Calculated properties

- Li₂SSnTe₃Zn (Cm): DFT-r2SCAN avg. NN distance at the Li site (4 neighbors) 2.662 Å
- Li₃PSSe₃ (Cm): DFT-r2SCAN avg. NN distance at the Li site (4 neighbors) 2.543 Å
- Ga₂Li₂S₃Se (C2): DFT-HSE06 avg. NN distance at the Li site (4 neighbors) 2.460 Å
- Ga₂Li₂SeTe₃ (C2): DFT-r2SCAN avg. NN distance at the Li site (4 neighbors) 2.716 Å
- Al₂Li₂Se₃Te (C2): DFT-r2SCAN avg. NN distance at the Li site (4 neighbors) 2.620 Å
- Li3TaSe3S (Cm): DFT-HSE06 avg. NN distance at the Li site (4 neighbors) 2.563 Å
- Li₂Pb₂S₃ (C2/m): DFT-HSE06 avg. NN distance at the Li site (4 neighbors) 2.462 Å
- CdCsLiO₂ (C2/m): DFT-HSE06 avg. NN distance at the Li site (4 neighbors) 2.068 Å
- GeLi₂Se₃ (Cc): DFT-r2SCAN avg. NN distance at the Li site (4 neighbors) 2.564 Å